- rhombohedral NaBa3TaS6 [R-3c]: r2SCAN+rVV10 √⟨u_c²⟩ of S at 298 K 0.097 Å, √⟨u_⊥c²⟩ of S at 298 K 0.099 Å
- monoclinic CeNbO4, T = 600 K: r2SCAN+U a-axis phonon thermal conductivity κph 1.9 W/mK, κL,b 1.6 W/mK, κL along c 2.0 W/mK